We ran rVV10 on the neutral V_{S} defect (site 3 of 4) in TiMo₂NbS₈ (Imm2) (24-atom cell, from the pure elements) and found that its ΔE_f is 3.30 eV.
We ran DFT (r2SCAN) on Ca₄Ga₂N (I4₁/amd) and found that its formation energy per atom is -0.70 eV per atom.
When ZrSnS4 (Pmn21) is calculated with hybrid DFT (HSE06), the theoretical width of the largest electronic gap close to E_F is 0.923 eV and the theoretical energy gap between occupied and unoccupied states is 0.923 eV.
When Ge₆C (C2/m) is calculated with hybrid DFT (HSE06), the N(E) within ~0.4 eV of E_F is 0.029 states/eV per atom.
We ran hybrid DFT (HSE06) on the Sc_{Sr} defect in infinite-layer SrCuO₂ (P4/mmm) (1 in 8) and found that its N(E) within ~0.4 eV of E_F is 0.130 states/eV per atom.
We ran DFT (LDA) on Co₃GaAl₂ (P4/mmm) and found that its N(E) within ~0.2 eV of E_F is 0.576 states/eV per atom.
We ran DFT-PBEsol on the Hf_{Ti} defect in ordered Zr₀.₅Ti₀.₅SiO₄ (Cm) (1 in 4) and found that its theoretical width of the largest electronic gap close to E_F is 3.153 eV and its theoretical energy gap between occupied and unoccupied states is 3.153 eV.
When the (001) RhNbO₄ surface (P2/c) (5.1 Å film) is calculated with vdW-DF-cx, the theoretical minimum direct band gap is 0.583 eV.
When the Rb_{Sr} defect in SrV₂O₅ (P2₁/m) (1 in 4) is calculated with DFT-PBEsol (remark: doubtful), the total spin moment m_s of the cell is 0.005 μB and the largest local magnetic moment (spin contribution) is 0.670 μB.
We ran DFT (r2SCAN) on ordered EuRhAl₄Si₁.₅Ge₀.₅ (I4mm) and found that its N(E) within ~0.4 eV of E_F is 0.473 states/eV per atom, its spin polarization near the Fermi level is 55.02 % and its largest local magnetic moment (spin contribution) is 6.463 μB.
When the (110) Nb₅Mo₄ surface (I4/mmm) (13.6 Å film) is calculated with hybrid DFT (HSE06), the N(E) within ~0.2 eV of E_F is 0.692 states/eV per atom.
We ran hybrid DFT (HSE06) on the (100) SrNbIr surface (P4/nmm) (6.8 Å film) and found that its workfunction is 3.23 eV.
When the (110) V₅Cr₄Ni surface (P4/mmm) (8.2 Å film) is calculated with DFT-PBEsol, the N(E) within ~0.2 eV of E_F is 1.109 states/eV per atom.
We ran r2SCAN+SOC on the (001) Ra₂AuO₃ surface (Immm) (13.4 Å film) and found that its surface energy σ is 0.51 J m⁻².
When CsAgTeS₃ (P2₁/c) is calculated with AM05 (remark: doubtful: it includes the strain energy of another functional's geometry), the formation energy per atom is -0.38 eV per atom.
When the (11-20) MgInVCl₆ surface (P312) (12.6 Å film) is calculated with DFT (r2SCAN), the electron affinity χ is 5.77 eV.